Simulation summary

- isolated Co adatom on Ti(0001) under 1.5% biaxial compressive strain: RPBE (remark: the same calculation in r2SCAN+rVV10 missed its lab check on metal adatoms; functionals disagree on its spin) adatom adsorption energy, E_ads = E(slab+atom) − E(slab) − E(atom) -4.351 eV
- Nb monomer on Cu(111): r²SCAN+rVV10 (remark: this method missed its lab check on metal adatoms) adatom adsorption energy, E_ads = E(slab+atom) − E(slab) − E(atom) -3.423 eV
- a single Ni adatom on Ru(0001) under 1.5% of biaxial tension: RPBE (remark: the same calculation in r2SCAN+rVV10 missed its lab check on metal adatoms) adatom adsorption energy, E_ads = E(slab+atom) − E(slab) − E(atom) -3.661 eV
- a single Ni adatom on Os(0001): PBEsol (remark: the same calculation in r2SCAN+rVV10 missed its lab check on metal adatoms) adatom adsorption energy, E_ads = E(slab+atom) − E(slab) − E(atom) -5.102 eV
- Rh_1 on monolayer MoSe₂: r²SCAN+rVV10 (remark: this method missed its lab check on metal adatoms) adatom adsorption energy, E_ads = E(slab+atom) − E(slab) − E(atom) -2.687 eV
- a single Au adatom on Al(110): r²SCAN+rVV10 (remark: this method missed its lab check on metal adatoms) adatom adsorption energy, E_ads = E(slab+atom) − E(slab) − E(atom) -4.521 eV
- Zr monomer on Ni(100): r²SCAN+rVV10 (remark: this method missed its lab check on metal adatoms; the adatom is metastable, as it's lower once it enters or rearranges the surface) adatom adsorption energy, E_ads = E(slab+atom) − E(slab) − E(atom) -6.584 eV
- In/H/Ge(100)-(2×1) (single In adatom, one H per dimer atom): rev-vdW-DF2 (remark: the same calculation in r2SCAN+rVV10 missed its lab check on metal adatoms) adatom adsorption energy, E_ads = E(slab+atom) − E(slab) − E(atom) -1.314 eV
- single sodium adatom on bare TiN(111) ending in Ti: RPBE (remark: the same calculation in r2SCAN+rVV10 missed its lab check on metal adatoms; the program warned about an electronic state; the slab's magnetism may be an artefact) adatom adsorption energy, E_ads = E(slab+atom) − E(slab) − E(atom) -1.845 eV
- isolated H atom adsorbed on the bare (101̄0) facet of wurtzite ZnO: rev-vdW-DF2 (remark: not checked against measurements) adatom adsorption energy, E_ads = E(slab+atom) − E(slab) − E(atom) -2.607 eV
- a single Ni adatom on Au(111) under 3% of biaxial compression: RPBE (remark: the same calculation in r2SCAN+rVV10 missed its lab check on metal adatoms; the adatom is metastable, as it's lower once it enters or rearranges the surface) adatom adsorption energy, E_ads = E(slab+atom) − E(slab) − E(atom) -2.505 eV
- individual tin atom on otherwise adsorbate-free silicon (100) with rows of buckled dimers forming a p(2×2) structure: PBEsol (remark: the same calculation in r2SCAN+rVV10 missed its lab check on metal adatoms) adatom adsorption energy, E_ads = E(slab+atom) − E(slab) − E(atom) -3.552 eV
- Mn monomer on Pt(100): r²SCAN+rVV10 (remark: this method missed its lab check on metal adatoms) adatom adsorption energy, E_ads = E(slab+atom) − E(slab) − E(atom) -5.043 eV
- Pt monomer on Ag(100): r²SCAN+rVV10 (remark: this method missed its lab check on metal adatoms) adatom adsorption energy, E_ads = E(slab+atom) − E(slab) − E(atom) -4.664 eV
- a single Cl adatom on bare ZrN(100): RPBE (remark: not checked against measurements; the program warned about an electronic state) adatom adsorption energy, E_ads = E(slab+atom) − E(slab) − E(atom) -4.329 eV
- a single Ag adatom on bare β-Si3N4(0001): HSE06+D3(BJ)//r²SCAN+rVV10 (remark: the same calculation in r2SCAN+rVV10 missed its lab check on metal adatoms; it lies within the top layers, so is no ordinary adatom; the surface is metastable, as it has a lower form) adatom adsorption energy, E_ads = E(slab+atom) − E(slab) − E(atom) -2.288 eV
- single Cr adatom on θ-TaN(0001) carrying a complete NH layer on the next N sites: rev-vdW-DF2 (remark: the same calculation in r2SCAN+rVV10 missed its lab check on metal adatoms; an idealized termination) adatom adsorption energy, E_ads = E(slab+atom) − E(slab) − E(atom) -2.672 eV
- isolated Cu atom adsorbed on the basal plane of single-layer 1T-ZrS₂: PBEsol (remark: the same calculation in r2SCAN+rVV10 missed its lab check on metal adatoms) adatom adsorption energy, E_ads = E(slab+atom) − E(slab) − E(atom) -3.609 eV
- Mn monomer on Re(0001): PBEsol (remark: the same calculation in r2SCAN+rVV10 missed its lab check on metal adatoms) adatom adsorption energy, E_ads = E(slab+atom) − E(slab) − E(atom) -3.754 eV
- Mg adatom/4H-SiC(0001):H (one H on each outermost Si): PBEsol (remark: the same calculation in r2SCAN+rVV10 missed its lab check on metal adatoms) adatom adsorption energy, E_ads = E(slab+atom) − E(slab) − E(atom) -0.064 eV
- a single Pd adatom on bare CoSi2(111), ending in a Si-Co-Si trilayer: rev-vdW-DF2 (remark: the same calculation in r2SCAN+rVV10 missed its lab check on metal adatoms) adatom adsorption energy, E_ads = E(slab+atom) − E(slab) − E(atom) -4.874 eV
- Ta monomer on bare NiAl(110): RPBE (remark: the same calculation in r2SCAN+rVV10 missed its lab check on metal adatoms) adatom adsorption energy, E_ads = E(slab+atom) − E(slab) − E(atom) -4.536 eV
- Zn monomer on bare GaAs(110): r²SCAN+rVV10 (remark: this method missed its lab check on metal adatoms) adatom adsorption energy, E_ads = E(slab+atom) − E(slab) − E(atom) -1.020 eV
- Ag monomer on Ir(100): PBEsol (remark: the same calculation in r2SCAN+rVV10 missed its lab check on metal adatoms) adatom adsorption energy, E_ads = E(slab+atom) − E(slab) − E(atom) -3.446 eV
- lone aluminum adatom on a hexagonal BN monolayer: PBEsol (remark: the same calculation in r2SCAN+rVV10 missed its lab check on metal adatoms) adatom adsorption energy, E_ads = E(slab+atom) − E(slab) − E(atom) -0.358 eV
- single adsorbed manganese atom on (110)-oriented tantalum strained 3% in biaxial tension: RPBE (remark: the same calculation in r2SCAN+rVV10 missed its lab check on metal adatoms) adatom adsorption energy, E_ads = E(slab+atom) − E(slab) − E(atom) -3.005 eV
- a single Bi adatom on diamond(111), with one H on each top C atom: r²SCAN+rVV10 (remark: this method missed its lab check on metal adatoms) adatom adsorption energy, E_ads = E(slab+atom) − E(slab) − E(atom) -0.220 eV
- isolated O atom adsorbed on the basal plane of single-layer 1T-PtS₂: r²SCAN+rVV10 (remark: not checked against measurements) adatom adsorption energy, E_ads = E(slab+atom) − E(slab) − E(atom) -3.775 eV
- one adsorbed O atom on an V(110) substrate: PBEsol (remark: not checked against measurements) adatom adsorption energy, E_ads = E(slab+atom) − E(slab) − E(atom) -8.622 eV
- a single Bi adatom on bare NiSi(010), in the setting Pnma, whose b is the shortest axis: r²SCAN+rVV10 (remark: this method missed its lab check on metal adatoms; the thin slab distorts; the surface is metastable, as it has a lower form) adatom adsorption energy, E_ads = E(slab+atom) − E(slab) − E(atom) -3.467 eV
- isolated Ru adatom on monolayer WS₂ under 1.5% biaxial tensile strain: rev-vdW-DF2 (remark: the same calculation in r2SCAN+rVV10 missed its lab check on metal adatoms) adatom adsorption energy, E_ads = E(slab+atom) − E(slab) − E(atom) -2.940 eV
- Ir_1 on monolayer MoS₂: r²SCAN+rVV10 (remark: this method missed its lab check on metal adatoms) adatom adsorption energy, E_ads = E(slab+atom) − E(slab) − E(atom) -3.192 eV